Computed values

DFT-HSE06 gives a 2D slab of PbI$_2$ a calculated smallest direct gap of 3.624 eV.

SevenNet-l3i5 (machine-learned potential) predicts that TiTaCo$_6$ (P4/mmm) has a softest optical mode frequency at q = 0 (negative if unstable) of 98.73 cm-1.

DFT-PBEsol predicts that In$_3$PSb$_2$ (P3m1) (lattice fixed to that of In$_3$AsSb$_2$) has a mean NN distance of 2.709 angstrom and an average P-site bond length (4 nearest neighbors) of 2.669 angstrom.

As measured, Ni (fcc, Fm-3m) has an ordered moment of 0.6 μB (for Ni, 0 K, neutron diffraction). DFT-r2SCAN predicts that hcp Ni (P63/mmc) has a density of states within about 0.2 eV of the Fermi energy of 1.505 states/eV per atom, an average Fermi velocity of 2.590 10⁵ m/s, a near-E$_F$ spin polarization of -80.57 % and a highest spin moment of any atom of 0.696 μB.

DFT-PBEsol gives EuPbSeTe (R3m) (+0.75% biaxial strain in the (0001) plane) a magnetic moment per atom of 1.75 μB per atom.

DFT-PBE predicts that Ho2NiB10 (Pbam) has a cell length a of 5.524 angstrom, a lattice constant b of 11.07 angstrom and a lattice constant c of 4.137 angstrom.

GLLB-SC predicts that Pb2SSe (Imma) has a m$_e$* of 0.21 mₑ.

DFT-PBE predicts that NbP (I4$_1$md) (biaxially strained by -0.75% in the (100) plane) has a volume per atom of 15.9 Å³ per atom.

HSE06@PBE gives SnGe$_2$SiO$_8$ (Imm2) (under an applied pressure of 4 GPa) a calculated smallest direct gap of 3.933 eV.

PW91 gives TiSiC$_2$ (P6$_3$mc) (uniaxial strain ε = -3% along [1$\bar{1}$00]) a calculated band-gap energy of 0.86 eV.

DFT (LDA) predicts that Ge$_2$PbC$_3$ (P3m1) has a density of states within about 0.2 eV of the Fermi energy of 0.157 states/eV per atom.

rev-vdW-DF2 predicts that CdI2-type SnSe$_2$ (uniaxial strain ε = -1% along [1$\bar{1}$00]) has a softest optical mode frequency at q = 0 (negative if unstable) of 119.6 cm-1.

DFT-r2SCAN predicts that RbSbCrO$_4$ (R$\bar{3}$) has a magnetic moment per atom of 0.43 μB per atom.

SevenNet-0 (machine-learned potential) gives ordered CuS$_{0.5}$Se$_{0.5}$ (P3m1) (biaxially strained by -0.75% in the (0001) plane) a strain-induced change in total energy of 0.918 meV per atom and a mean biaxial stress (tension positive) of -1.049 GPa.

PET-OMat-S (machine-learned potential) predicts that BaNi2GeSi (I4mm) (remark: without LO-TO splitting) has a highest Γ-point phonon frequency of 350 cm-1.

MS2 gives NaAuF$_4$ (I4/mcm) a calculated smallest direct gap of 2.504 eV.